First-principles data

amorphous InGaO_x (In/Ga = 1/5), O atom (of those within 4 Å) whose 1s level changes most at interstitial H (charge -1) | HSE06 ΔSCF on r2SCAN geometries (remark: not checked against measurements; a learned potential made the glass; without the cell's charged background, about 0.2 eV higher per unit of positive charge; some sites include a lasting rearrangement of the glass; most sites probably have a lower form) | mean O 1s binding energy of 32 sites minus that of all O atoms in the defect-free film -0.31 eV | O 1s core-level shift (CLS) from the mean O 1s BE of the defect-free film, minimum across 32 sites -1.23 eV | highest O 1s core-level shift among 32 sites, relative to the mean O 1s binding energy of the defect-free film 0.54 eV | O 1s ⟨ΔE_b⟩ over the 14 sites with bonds to 3 Ga (zero at the mean O binding energy of the film without defects) -0.16 eV | mean core-level binding-energy shift ΔE_B of O 1s (3 sites bonded to 2 In and 1 Ga, zero at the O average of the defect-free film) -0.50 eV | mean core-level binding-energy shift ΔE_B of O 1s (8 sites bonded to 1 In and 2 Ga, zero at the O average of the defect-free film) -0.43 eV
amorphous GaZnO_x (Ga/Zn = 1/2), O atom (of a hydroxyl; neighbours Zn at 2.01 Å (which has 4 O), Zn at 2.04 Å (4 O), Zn at 2.05 Å (4 O); H at 0.969 Å; 0.97 Å from the defect) at interstitial H (charge +1; as a hydroxyl; nearest metals Zn at 2.4 Å, Zn at 2.5 Å, Zn at 2.6 Å, Zn at 3.2 Å and Zn at 3.2 Å) | r2SCAN ΔSCF (remark: a learned potential made the glass; without the cell's charged background, about 0.2 eV higher per unit of positive charge) | core-electron binding energy shift ΔCEBE of O 1s from the O mean in the defect-free film 1.77 eV
amorphous HfO2 on amorphous InGaZn4O7, O atom (bonded to 3 Zn at 1.94 to 2.08 Å and 1 In at 2.21 Å; 4.9 Å from the defect's centre; 3.3 Å into the amorphous InGaZn4O7 from the interface) at an O vacancy with added N (charge +2; spin moment 1 μB; 0.6 Å into the amorphous HfO2 from the interface) in a stack | HSE06 ΔSCF (remark: atoms' shifts narrowly missed their lab check; one small model of the interface; the mean of any spin-split line; includes a wider rearrangement of the stack) | O 1s CLS vs. mean BE inside defect-free a-InGaZn4O7 0.34 eV
4H-SiC(11-20)/SiO2 interface structure, O atom (bonded to 2 Si at 1.63 Å with an angle of 131°; 2.2 Å from the defect's centre; 0.8 Å into the 4H-SiC from the interface) at a Si vacancy (charge -1; spin moment 1 μB; 2.2 Å into the 4H-SiC from the interface) in a stack | r2SCAN ΔSCF on HSE06 geometries (remark: atoms' shifts narrowly missed their lab check; one small model of the interface; the mean of any spin-split line; includes a wider rearrangement of the stack; atoms move off their sites) | E_B(O 1s, with defect) − E_B(O 1s, same atom without defect) -0.74 eV
amorphous In-Ga-Zn-O (In:Ga:Zn = 1:3:6), O atom (neighbours Ga at 1.81 Å (which has 3 O), Ga at 1.88 Å (4 O), Zn at 1.98 Å (4 O); 2.61 Å from the defect) at an O vacancy holding two H (charge 0; as two H on metals; the missing O was bonded to 2 Ga and 1 Zn; nearest metals Ga at 1.8 Å, Ga at 1.9 Å, Zn at 2.5 Å, Ga at 2.6 Å and Zn at 3.2 Å) | r2SCAN ΔSCF (remark: not checked against measurements; a learned potential made the glass) | core-electron binding energy shift ΔCEBE of O 1s from the O mean in the defect-free film 0.26 eV
amorphous In-Ga-Zn-O (In:Ga:Zn = 1:4:1), O atom (neighbours Ga at 1.82 Å (which has 4 O), Ga at 1.93 Å (5 O), In at 2.22 Å (2 O); 3.57 Å from the defect) at an O vacancy holding one H (charge -1; as H on metal; the missing O was bonded to 1 In and 2 Ga; nearest metals Ga at 1.8 Å, Ga at 2.0 Å, In at 2.5 Å, Zn at 3.3 Å and Ga at 3.4 Å) | r2SCAN ΔSCF (remark: not checked against measurements; a learned potential made the glass; it may ionize in a larger cell; metals trap two of the electrons, and in HSE06 such forms are almost never as stable as charge +1; without the cell's charged background, about 0.2 eV higher per unit of positive charge) | core-electron binding energy shift ΔCEBE of O 1s from the O mean in the defect-free film -0.84 eV
amorphous ZrO2 on amorphous Al2O3, O atom (bonded to 2 Zr at 1.92 to 1.93 Å with an angle of 151°; 2.9 Å from the defect's centre; 2.9 Å into the amorphous ZrO2 from the interface) at an O vacancy (charge 0; 5.7 Å into the amorphous ZrO2 from the interface) in a stack | r2SCAN ΔSCF on HSE06 geometries (remark: atoms' shifts narrowly missed their lab check; one small model of the interface; includes a wider rearrangement of the stack) | O 1s CLS vs. mean BE inside defect-free a-ZrO2 -0.12 eV
amorphous HfO2 on amorphous InGaZnO4, O atom (bonded to 1 Zn at 1.91 Å and 2 In at 2.04 to 2.14 Å; 5.2 Å from the defect's centre; 5.3 Å into the amorphous InGaZnO4 from the interface) at a Ga vacancy with added 2 H (charge +2; spin moment 1 μB; 2.3 Å into the amorphous InGaZnO4 from the interface) in a stack | PBEsol ΔSCF on HSE06 geometries (remark: atoms' shifts narrowly missed their lab check; one small model of the interface; the mean of any spin-split line; includes a wider rearrangement of the stack; atoms move off their sites) | E_B(O 1s, with defect) − E_B(O 1s, same atom without defect) 0.01 eV
amorphous In-Ga-Zn-O (In:Ga:Zn = 2:1:2), O atom (neighbours Ga at 1.84 Å (which has 4 O), Zn at 1.92 Å (4 O), Zn at 2.04 Å (4 O), Zn at 2.39 Å (4 O); 2.91 Å from the defect) at an O vacancy holding one H (charge -1; as H on metal; the missing O was bonded to 1 In, 1 Ga and 1 Zn; nearest metals Ga at 1.5 Å, Zn at 1.9 Å, In at 2.0 Å, Zn at 3.4 Å and Zn at 3.7 Å) | HSE06 ΔSCF on r2SCAN geometries (remark: not checked against measurements; a learned potential made the glass; it may ionize in a larger cell; metals trap two of the electrons, and in HSE06 such forms are almost never as stable as charge +1; without the cell's charged background, about 0.2 eV higher per unit of positive charge) | core-electron binding energy shift ΔCEBE of O 1s from the O mean in the defect-free film 0.49 eV
amorphous GaZnO_x (Ga/Zn = 2/1), O atom (neighbours Zn at 1.92 Å (which has 4 O), Zn at 2.00 Å (4 O), Ga at 2.04 Å (5 O), Ga at 2.05 Å (5 O); 3.74 Å from the defect) at interstitial H (charge -1; as H on metal; nearest metals Ga at 1.5 Å, Ga at 2.6 Å, Ga at 2.8 Å, Ga at 3.1 Å and Zn at 3.1 Å) | LAK ΔSCF on r2SCAN geometries (remark: not checked against measurements; a learned potential made the glass; usually not the lowest form at this charge; includes a lasting rearrangement of the glass; without the cell's charged background, about 0.2 eV higher per unit of positive charge) | core-electron binding energy shift ΔCEBE of O 1s from the O mean in the defect-free film -0.29 eV
monoclinic Ga2O3, cobalt-for-gallium substitution, charge 0, on the Ga site with 6 O at 1.94 to 2.07 Å, atom: O with 3 Ga at 1.87 to 2.08 Å and 1 Co at 1.93 Å, 1.9 Å from the defect | HSE06 ΔSCF on r2SCAN geometries (remark: such values missed their lab check; the ground state's spin is unsure) | O 1s XPS chemical shift vs. the equivalent site in the defect-free crystal 0.06 eV | O 1s core-level shift with respect to the site-averaged pristine bulk value 0.16 eV
α-cristobalite SiO2(101) with 4.9 single silanols per nm², O atom (in C4H12NO3Si; bonded to 2 O) of the adsorbed product of the step O-SiMe2(NMe2)* + O3 → O-SiMe(NMe2)(OOOMe)* (earlier: SiMe2(NMe2)2 binds at O-H and loses NMe2 as HNMe2), coverage 0.61 per nm² | PBEsol ΔSCF on r2SCAN+rVV10 geometries (remark: not checked against measurements; the product may have lower forms; less sure, as electrons probably drifted into a level that the hole pulls down) | oxygen 1s core-level binding-energy shift relative to O bonded to 2 O in gaseous O3 -7.27 eV
Si(100)-(2×1) with every dimer capped by one NH2 and one H, the NH2 groups aligned on one side of the row, O atom (in C5H2F6O2; bonded to C, and to Si of the surface; accepting an H bond from O) of reacted hexafluoroacetylacetone (enol) (inserted into a surface Si-Si bond), surface concentration Γ = 0.85 nm⁻² | PBEsol ΔSCF on r2SCAN+rVV10 geometries (remark: not checked against measurements; other products may be lower) | shift in O 1s binding energy from O bonded to C in gaseous Hhfac -2.50 eV
ceria (CeO2) (Fm-3m), Sc on Ce's site, charge -1, atom: O with 1 Sc at 2.33 Å and 3 Ce at 2.33 Å, 2.3 Å from the defect | PBEsol ΔSCF on r2SCAN geometries (remark: such values missed their lab check) | O 1s binding energy shift with respect to the pristine bulk -0.27 eV
hydroxylated hexagonal La2O3(0001), with 10.0 OH per nm², surface O atom (bonded to 3 La, and to In of the adsorbate; 0.8 Å below the adsorbate-free surface's top heavy atom) beside the adsorbed product of the step O-H* + InMe3 → O-InMe2* + CH4, coverage 0.83 per nm² | HSE06 ΔSCF on r2SCAN+rVV10 geometries (remark: its lab check passed, but had no case like this; one of several forms of this termination; the surface is metastable, as it has a lower form; the substrate's O line converged slowly; the product may have lower forms; a little less sure, as it converged slowly) | ΔBE(O 1s) vs. the substrate peak 0.60 eV
Al2O3 on GaN(0001), added O atom (bonded to 4 Ga at 1.98 to 2.11 Å; 1.5 Å into the GaN from the interface at the Ga face (0001) of GaN) at an N vacancy with added O (charge +1; 1.5 Å into the GaN from the interface at the Ga face (0001) of GaN) in a stack | HSE06 ΔSCF (remark: atoms' shifts narrowly missed their lab check; one small model of the interface; the glass has partly ordered; includes this model's interface dipole) | O 1s CLS vs. mean BE inside defect-free a-Al2O3 1.00 eV